DFT-r2SCAN predicts that HfSnO$_{3}$ [R$\bar{3}$] has a mass per unit volume of 6.36 g/cc and a crystal binding energy relative to isolated atoms of 6.35 eV atom⁻¹.